Calculated properties

r2SCAN meta-GGA run on Tm3Ir (Pnma) finished: lightness in the CIE L*a*b* color space = 75, CIE 1976 a* coordinate = 1, b* value = 6, C* = 6